Simulation summary

According to r2SCAN+rVV10//rev-vdW-DF2, the reaction Hf(HN(CH3)2)N* → HfN* + HN(CH3)2* on Hf/N-terminated HfN(100) (remark: the same calculation in rev-vdW-DF2 missed its lab check; the program warned about an electronic state) has a reaction barrier measured from the adsorbed reactant of 0.78 eV.
At the rev-vdW-DF2 level, H abstraction from adsorbed cyclopentadiene by the Mo(321) surface to form Cp(ads) and H(ads) (remark: this method missed its lab check) shows a reaction barrier measured from the adsorbed reactant of 0.32 eV and an apparent activation barrier, referenced to the gas-phase reactant of -2.29 eV.
At the optB88-vdW//rev-vdW-DF2 level, the reaction hfac* → CF3C(O)CC(CF3)O* + H* on Ru(0001) (hfac: hexafluoroacetylacetonate) (remark: the same calculation in rev-vdW-DF2 missed its lab check) shows a reaction barrier measured from the adsorbed reactant of 0.95 eV.
According to rev-vdW-DF2, the reaction Ti(N(CH3)2)2* → Ti(CH3NCH2)(N(CH3)2)* + H* on Al-terminated Al3Ti(110) (remark: this method missed its lab check; the barrier may be too low, as DFT didn't follow the whole path) has a reaction barrier measured from the adsorbed reactant of 0.44 eV.
According to r2SCAN+rVV10//rev-vdW-DF2, the reaction Ru(chd)* → Ru* + chd* on Al-terminated RuAl(100) (chd: 1,3-cyclohexadiene) (remark: the same calculation in rev-vdW-DF2 missed its lab check; only an estimate, as no saddle converged) has a reaction barrier measured from the adsorbed reactant of 1.98 eV.
At the optB88-vdW//rev-vdW-DF2 level, SiH2Br(ads) → SiHBr(ads) + H(ads) on the W(110) surface (remark: the same calculation in rev-vdW-DF2 missed its lab check) shows a reaction barrier measured from the adsorbed reactant of 0.04 eV.
At the rev-vdW-DF2 level, the reaction CH3CH2CH* → CH3CH2C* + H* on Si-terminated TaSi2(10-12) (remark: this method missed its lab check) shows a reaction barrier measured from the adsorbed reactant of 0.41 eV.
At the optB88-vdW//rev-vdW-DF2 level, the reaction Mo(NH2)F4* → MoF4* + NH2* on Mo/N-terminated β-Mo2N(001) (remark: the same calculation in rev-vdW-DF2 missed its lab check; the program warned about an electronic state) shows a reaction barrier measured from the adsorbed reactant of 0.97 eV.